Calculated properties

With r²SCAN, against HSE06's band edges, we obtain for N on O's site in PtMo2O8 (C2/c) a position of the defect's donor level below E_CBM of 1.59 eV, an energy of the defect's acceptor level (E_VBM = 0) of 1.84 eV, an ionization energy of the deepest defect level, measured from the nearer band edge of 0.84 eV, a peak position of the acceptor luminescence band of 1.27 eV and a classical carrier capture barrier ΔEb of 0.71 eV.
Calculations on NiPd2Sn6 (P-3m1) with DFT (r2SCAN) yield a formation enthalpy of -0.26 eV atom⁻¹.